Task: estimate the r²SCAN result for U₂Li₇N₆ (Cmmm).
Answer: density 4.91 g/cm³, energy above competing phases 64 meV/atom, cohesive energy 4.40 eV/atom and states at Fermi level 0.26 per eV per atom

Task: estimate the r²SCAN result for Cd₃Sr (P6₃/mmc).
Answer: density 6.42 g/cm³, cohesive energy 1.52 eV/atom and states at Fermi level 0.47 per eV per atom

Task: estimate the HSEsol result for HfPdSe₂ (P3̄m1).
Answer: density 9.64 g/cm³ and energy above competing phases 180 meV/atom

Task: estimate the r2SCAN+U+rVV10 result for AgFeOBr2 (C2/c).
Answer: density 4.78 g/cm³ and energy above competing phases 133 meV/atom

Task: estimate the r²SCAN result for SrWO4 (P6222).
Answer: density 4.55 g/cm³, energy above competing phases 109 meV/atom and cohesive energy 6.30 eV/atom
Measurements on SrWO4 (tetragonal, I41/a) find a density of 6.372 g/cm³ (X-ray).

Task: estimate the r2SCAN+rVV10 result for SnGa₄Te₄Se (R3m).
Answer: density 5.38 g/cm³, energy above competing phases 46 meV/atom and cohesive energy 3.23 eV/atom

Q: What does GGA-PBE give for Ag₂MgCa (Fm3̄m)?
A: The density is 5.23 g/cm³, the cohesive energy is 2.38 eV/atom and the states at Fermi level is 0.49 per eV per atom.

Task: estimate the r²SCAN result for arsenopyrite-type RhSb₂.
Answer: density 8.65 g/cm³, energy above competing phases -35 meV/atom and cohesive energy 4.01 eV/atom
When it is measured, the density is 8.89 g/cm³ (arsenopyrite, 298 K).

Task: estimate the rev-vdW-DF2 result for PdSCl (C2/m).
Answer: density 4.51 g/cm³ and energy above competing phases 16 meV/atom

Task: estimate the r2SCAN+rVV10 result for FeTlSe₂ (Fdd2).
Answer: density 6.31 g/cm³ and cohesive energy 3.56 eV/atom

Task: estimate the r²SCAN result for Na2CoH5 (I4mm).
Answer: density 2.15 g/cm³ and cohesive energy 2.43 eV/atom

Task: estimate the r2SCAN+rVV10 result for alpha-PdCl2 (Pnnm).
Answer: density 4.38 g/cm³, energy above competing phases 36 meV/atom and cohesive energy 3.03 eV/atom
Measurements on it find a density of 4 g/cm³ (rhombic). Measurements on PdCl2 (phase not stated) find a cohesive energy of 2.83 eV per atom (heats of formation).

Q: What does r²SCAN give for KGeON (Pca2₁)?
A: The density is 3.88 g/cm³, the energy above competing phases is -66 meV/atom and the cohesive energy is 4.26 eV/atom.

Task: estimate the r²SCAN result for Al₃Ni₄Fe (Im3̄m).
Answer: density 6.62 g/cm³, energy above competing phases 27 meV/atom, cohesive energy 4.77 eV/atom and states at Fermi level 0.45 per eV per atom

Q: What does r²SCAN give for CrTiH₄ (R3̄m)?
A: The density is 4.11 g/cm³, the energy above competing phases is -3 meV/atom, the cohesive energy is 3.20 eV/atom and the states at Fermi level is 0.25 per eV per atom.

Task: estimate the r2SCAN+rVV10 result for SiC₂F₅ (P1).
Answer: density 2.27 g/cm³, energy above competing phases 55 meV/atom and cohesive energy 5.47 eV/atom

Q: What does r2SCAN+rVV10 give for As₂S (P1̄)?
A: The density is 4.10 g/cm³ and the cohesive energy is 3.10 eV/atom.

Q: What does r²SCAN give for Li₃SCl (Pmc2₁)?
A: The density is 1.70 g/cm³, the energy above competing phases is 89 meV/atom and the cohesive energy is 3.44 eV/atom.

Task: estimate the r²SCAN result for KCuMnS2 (I-4m2).
Answer: density 3.61 g/cm³ and cohesive energy 3.81 eV/atom

Q: What does r²SCAN give for TlCa₃As (Cmcm)?
A: The density is 4.67 g/cm³, the cohesive energy is 3.06 eV/atom and the states at Fermi level is 0.216 per eV per atom.

Q: What does r2SCAN+rVV10 give for Mg₅Te₃O₁₂ (P3)?
A: The density is 4.58 g/cm³, the energy above competing phases is 33 meV/atom and the cohesive energy is 4.68 eV/atom.

Task: estimate the r2SCAN+U result for RuTiFeO₆ (Cmmm).
Answer: density 5.28 g/cm³ and energy above competing phases 13 meV/atom

Task: estimate the r2SCAN+U result for CrTlCl₃ (Cc).
Answer: density 4.69 g/cm³ and energy above competing phases -6 meV/atom

Task: estimate the r²SCAN result for Tc₂LiRb₂O₈ (C2).
Answer: density 3.70 g/cm³, energy above competing phases 77 meV/atom and cohesive energy 4.76 eV/atom